{"formula": "ordered Zn0.25Hg0.75Se0.5Te0.5", "sg": "Cmm2", "xc": "LDA", "polycrystalline shear modulus in the Voigt-Reuss-Hill approximation [GPa]": 17.09, "Young's modulus (Voigt–Reuss–Hill average) [GPa]": 47.11, "Voigt-Reuss-Hill Poisson ratio ν_VRH": 0.378, "polycrystalline longitudinal sound velocity [km/s]": 3.323, "polycrystalline transverse sound velocity [km/s]": 1.472, "Debye temperature ΘD from the average sound velocity [K]": 162.1}
{"formula": "indium(III) oxide", "sg": "C2/m", "case": "under uniaxial strain of -1.5% in the [100] direction", "xc": "r2SCAN", "lowest q = 0 optical phonon frequency ν_opt (minus sign if imaginary) [cm-1]": 64.23}
{"formula": "ZrTi2AgN", "sg": "P4/mmm", "case": "under uniaxial strain of +2% in the [110] direction", "xc": "PBEsol", "DOS near EF (about ±0.2 eV) [states/eV per atom]": 0.870, "elastic strain energy [meV per atom]": 4.001, "axial stress under uniaxial loading (tensile positive) [GPa]": 4.376}
{"formula": "Mg4Pd3AuAl2", "sg": "C2", "xc": "r2SCAN", "volume per atom [Å³/atom]": 18}
{"formula": "Al4N3Sb", "sg": "P3m1", "case": "under 3 GPa pressure", "xc": "PET-OMAD-S (machine-learned potential)", "remark": "without LO-TO splitting", "highest optical phonon frequency at Γ [cm-1]": 761}
{"formula": "ScAu4Al", "sg": "F-43m", "xc": "r2SCAN", "remark": "without LO-TO splitting", "highest optical phonon frequency at Γ [cm-1]": 247}
{"formula": "CaZrPt2Sn", "sg": "I-4m2", "xc": "HSE06", "formation energy [eV per atom]": -1.0}
{"formula": "ordered Mg0.75Zn0.25S", "sg": "R-3m", "xc": "PBEsol", "electron effective mass [m_e]": 0.33}
{"formula": "ordered LiMgSb0.5As0.5", "sg": "P4mm", "xc": "SCAN", "volume per atom [Å³/atom]": 22}
{"formula": "ordered In0.2Al0.8As0.8Sb0.2", "sg": "R3m", "xc": "PBEsol", "volume per atom [Å³/atom]": 25}
{"formula": "ZnAl2TiO6", "sg": "R3", "xc": "r2SCAN", "directionally averaged hole effective mass (harmonic mean) [m_e]": 1.568, "highest zone-center phonon frequency of the computed cell [cm-1]": 722.0}
{"formula": "Sn2TiS5Se", "sg": "Cm", "xc": "rVV10", "calculated bandgap energy [eV]": 0.0}